Computed values

Formula	Space group	Case	Method	¹⁷O quadrupole coupling constant [MHz]	Voronoi spin population of the atom [electrons]
wurtzite ZnO	P63mc, #186	vacancy–N defect pair (v_Zn–N_O), charge -2, spin 1/2, about Cs symmetry, nucleus: O with 4 Zn at 1.95 to 2.03 Å, 3.06 Å from the atom with the most spin, mean of 2 alike	r2SCAN on HSE06 geometries	0.56	0.021